Relaxed structures from a DFT study of SiF3CH3 adsorbed on Si/Ti-terminated Ti5Si3(0001)

They can include metastable forms and reference structures, such as a clean host or a free molecule. Learned potentials proposed many of the starting structures, and made any amorphous part.

A slab (CF3H3Si37Ti54, net moment 2.2 μB), relaxed in rev-vdW-DF2 with the first 48 atoms held:
98
Lattice="12.894 0 0 -6.447 11.1665 0 0 0 25" pbc="T T F"
Si 6.447 0.807 6
Si 2.525 1.458 6
Si 10.369 1.458 6
Ti 0 1.858 6
Ti 4.838 2.793 6
Ti 8.056 2.793 6
Si 0 4.529 6
Si 3.922 5.18 6
Si 8.972 5.18 6
Ti 6.447 5.58 6
Ti -1.609 6.515 6
Ti 1.609 6.515 6
Si 6.447 8.251 6
Si -2.525 8.902 6
Si 2.525 8.902 6
Ti 0 9.303 6
Ti -4.838 10.237 6
Ti 4.838 10.237 6
Ti 4.298 0 7.276
Ti 8.596 0 7.276
Ti -2.149 3.722 7.276
Ti 2.149 3.722 7.276
Ti -4.298 7.444 7.276
Ti 4.298 7.444 7.276
Ti 1.609 0.929 8.552
Ti 11.285 0.929 8.552
Ti 6.447 1.864 8.552
Si 3.922 2.264 8.552
Si 8.972 2.264 8.552
Si 0 2.915 8.552
Ti 4.838 4.651 8.552
Ti 8.056 4.651 8.552
Ti 0 5.586 8.552
Si -2.525 5.987 8.552
Si 2.525 5.987 8.552
Si 6.447 6.637 8.552
Ti -1.609 8.373 8.552
Ti 1.609 8.373 8.552
Ti 6.447 9.308 8.552
Si -3.922 9.709 8.552
Si 3.922 9.709 8.552
Si 0 10.36 8.552
Ti 4.298 0 9.829
Ti 8.596 0 9.829
Ti -2.149 3.722 9.829
Ti 2.149 3.722 9.829
Ti -4.298 7.444 9.829
Ti 4.298 7.444 9.829
Ti -1.571 6.537 11.027
Ti 0 9.258 11.027
Si 6.445 0.747 11.13
Si 2.549 1.472 11.078
Si 10.353 1.467 11.065
Ti 0.003 1.818 11.068
Ti 4.868 2.803 11.082
Ti 8.031 2.808 11.096
Si -0.001 4.491 11.141
Si 3.893 5.197 11.112
Si 9.023 5.212 11.13
Ti 6.454 5.549 11.082
Ti 1.591 6.526 11.057
Si 6.447 8.223 11.078
Si 2.557 8.921 11.141
Ti -4.867 10.254 11.083
Ti 4.874 10.255 11.068
Si -2.551 8.917 11.152
Ti 4.245 0.015 12.536
Ti 8.648 0.039 12.521
Ti 2.155 3.686 12.536
Ti 10.737 3.658 12.521
Ti 4.332 7.457 12.536
Ti 8.556 7.483 12.536
Ti 1.633 0.946 13.473
Ti 11.275 0.935 13.458
Ti 6.449 1.861 13.491
Ti 4.852 4.643 13.473
Ti 8.06 4.651 13.491
Si -2.551 5.975 13.48
Ti 6.444 9.28 13.473
Si -0.003 10.388 13.48
Si 0.002 2.87 13.64
Ti 0.011 5.639 13.585
Si 2.549 5.972 13.597
Ti 1.569 8.337 13.585
Ti -1.585 8.36 13.643
Si 3.963 9.73 13.64
Si 3.963 2.287 13.704
Si 8.932 2.288 13.731
Si 6.448 6.59 13.704
Si -3.961 9.731 13.691
F -0.382 5.572 15.585
F 1.432 8.71 15.584
Si 0.308 7.266 15.674
F -1.173 8.123 15.81
H 1.82 6.378 17.401
C 0.873 6.938 17.423
H 0.132 6.333 17.96
H 1.048 7.881 17.956

A slab (CF3H3Si37Ti54, net moment 3 μB), relaxed in rev-vdW-DF2 with the first 48 atoms held:
98
Lattice="12.894 0 0 -6.447 11.1665 0 0 0 25" pbc="T T F"
Si 6.447 0.807 6
Si 2.525 1.458 6
Si 10.369 1.458 6
Ti 0 1.858 6
Ti 4.838 2.793 6
Ti 8.056 2.793 6
Si 0 4.529 6
Si 3.922 5.18 6
Si 8.972 5.18 6
Ti 6.447 5.58 6
Ti -1.609 6.515 6
Ti 1.609 6.515 6
Si 6.447 8.251 6
Si -2.525 8.902 6
Si 2.525 8.902 6
Ti 0 9.303 6
Ti -4.838 10.237 6
Ti 4.838 10.237 6
Ti 4.298 0 7.276
Ti 8.596 0 7.276
Ti -2.149 3.722 7.276
Ti 2.149 3.722 7.276
Ti -4.298 7.444 7.276
Ti 4.298 7.444 7.276
Ti 1.609 0.929 8.552
Ti 11.285 0.929 8.552
Ti 6.447 1.864 8.552
Si 3.922 2.264 8.552
Si 8.972 2.264 8.552
Si 0 2.915 8.552
Ti 4.838 4.651 8.552
Ti 8.056 4.651 8.552
Ti 0 5.586 8.552
Si -2.525 5.987 8.552
Si 2.525 5.987 8.552
Si 6.447 6.637 8.552
Ti -1.609 8.373 8.552
Ti 1.609 8.373 8.552
Ti 6.447 9.308 8.552
Si -3.922 9.709 8.552
Si 3.922 9.709 8.552
Si 0 10.36 8.552
Ti 4.298 0 9.829
Ti 8.596 0 9.829
Ti -2.149 3.722 9.829
Ti 2.149 3.722 9.829
Ti -4.298 7.444 9.829
Ti 4.298 7.444 9.829
Ti -0.001 1.819 11.031
Ti 4.871 10.258 11.031
Si 6.449 0.777 11.082
Si 2.557 1.478 11.148
Si 10.344 1.473 11.12
Ti 4.876 2.809 11.068
Ti 8.032 2.807 11.083
Si -0.001 4.475 11.122
Si 3.906 5.189 11.07
Si 8.998 5.193 11.082
Ti 6.452 5.539 11.068
Ti -1.579 6.528 11.083
Ti 1.586 6.529 11.091
Si 6.445 8.213 11.148
Si -2.56 8.922 11.118
Si 2.571 8.93 11.123
Ti 0.004 9.27 11.083
Ti -4.867 10.254 11.058
Ti 4.331 0.014 12.536
Ti 8.57 0.033 12.535
Ti 10.704 3.728 12.535
Ti 2.194 3.757 12.525
Ti 4.29 7.387 12.525
Ti 8.6 7.409 12.537
Ti 11.363 0.884 13.518
Ti 6.455 1.841 13.473
Si -0.003 2.936 13.519
Ti 4.821 4.66 13.464
Ti 8.081 4.655 13.473
Ti 0.004 5.585 13.483
Ti -1.604 8.371 13.485
Ti 1.612 8.37 13.483
Si 3.903 9.7 13.517
Ti 1.581 0.905 13.62
Si 3.971 2.288 13.639
Si 6.451 6.582 13.64
Ti 6.453 9.344 13.622
Si -3.905 9.699 13.591
Si 8.955 2.274 13.695
Si -2.484 6.003 13.697
Si 2.486 6.009 13.725
Si 0.006 10.316 13.697
F 1.499 1.214 15.606
F 6.146 9.263 15.609
Si -6.097 10.966 15.73
H 10.98 1.092 15.765
C 11.743 0.669 16.464
F -5.193 10.445 16.971
H -0.813 1.524 17.068
H 4.741 11.13 17.099

A slab (CF3H3Si37Ti54, net moment 0.4 μB), relaxed in rev-vdW-DF2 with the first 48 atoms held:
98
Lattice="12.894 0 0 -6.447 11.1665 0 0 0 25" pbc="T T F"
Si 6.447 0.807 6
Si 2.525 1.458 6
Si 10.369 1.458 6
Ti 0 1.858 6
Ti 4.838 2.793 6
Ti 8.056 2.793 6
Si 0 4.529 6
Si 3.922 5.18 6
Si 8.972 5.18 6
Ti 6.447 5.58 6
Ti -1.609 6.515 6
Ti 1.609 6.515 6
Si 6.447 8.251 6
Si -2.525 8.902 6
Si 2.525 8.902 6
Ti 0 9.303 6
Ti -4.838 10.237 6
Ti 4.838 10.237 6
Ti 4.298 0 7.276
Ti 8.596 0 7.276
Ti -2.149 3.722 7.276
Ti 2.149 3.722 7.276
Ti -4.298 7.444 7.276
Ti 4.298 7.444 7.276
Ti 1.609 0.929 8.552
Ti 11.285 0.929 8.552
Ti 6.447 1.864 8.552
Si 3.922 2.264 8.552
Si 8.972 2.264 8.552
Si 0 2.915 8.552
Ti 4.838 4.651 8.552
Ti 8.056 4.651 8.552
Ti 0 5.586 8.552
Si -2.525 5.987 8.552
Si 2.525 5.987 8.552
Si 6.447 6.637 8.552
Ti -1.609 8.373 8.552
Ti 1.609 8.373 8.552
Ti 6.447 9.308 8.552
Si -3.922 9.709 8.552
Si 3.922 9.709 8.552
Si 0 10.36 8.552
Ti 4.298 0 9.829
Ti 8.596 0 9.829
Ti -2.149 3.722 9.829
Ti 2.149 3.722 9.829
Ti -4.298 7.444 9.829
Ti 4.298 7.444 9.829
Ti -0.001 1.814 11.027
Ti -4.876 10.259 11.027
Si 6.447 0.779 11.079
Si 10.335 1.478 11.142
Ti 4.865 2.809 11.085
Ti 8.018 2.811 11.066
Si 0.002 4.469 11.13
Si 3.897 5.194 11.079
Si 8.987 5.189 11.065
Ti 6.443 5.54 11.067
Ti -1.584 6.53 11.097
Ti 1.578 6.524 11.08
Si 6.448 8.213 11.142
Si -2.576 8.934 11.13
Si 2.553 8.918 11.111
Ti -0.008 9.271 11.082
Ti 4.857 10.249 11.058
Si 2.55 1.472 11.15
Ti 4.336 0.041 12.536
Ti 8.562 0.01 12.537
Ti 2.203 3.734 12.536
Ti 10.694 3.763 12.521
Ti 4.292 7.411 12.536
Ti 8.605 7.38 12.521
Ti 6.45 1.836 13.473
Si 0.003 2.944 13.481
Ti 4.816 4.668 13.472
Ti 8.066 4.657 13.459
Ti -0.001 5.582 13.49
Ti -1.615 8.375 13.491
Ti 1.595 8.364 13.471
Si -3.895 9.697 13.48
Ti 1.583 0.914 13.642
Ti 11.325 0.894 13.584
Si 8.932 2.284 13.637
Si 6.445 6.593 13.64
Ti 6.437 9.362 13.584
Si 3.898 9.695 13.6
Si 3.962 2.288 13.695
Si -2.484 6.011 13.733
Si 2.484 6.009 13.701
Si -0.002 10.312 13.703
F 11.464 1.267 15.585
F 6.829 9.296 15.585
Si 6.141 10.99 15.675
F 1.176 0.679 15.807
H 4.63 10.125 17.419
C 5.585 10.671 17.428
H 11.877 0.451 17.961
H 6.322 10.056 17.96
